{"compound": "ordered PbS0.5Se0.5", "space_group": "#10", "system": "(110)-oriented surface, film 7.4 angstroms in thickness", "method": "LDA", "remark": "doubtful: it includes the strain energy of another functional's geometry", "surface energy [J/m2]": 0.6}
{"compound": "tetrataenite (NiFe)", "system": "(110)-oriented surface, film 7.0 angstroms in thickness", "method": "PBEsol", "surface energy [J/m2]": 2.8}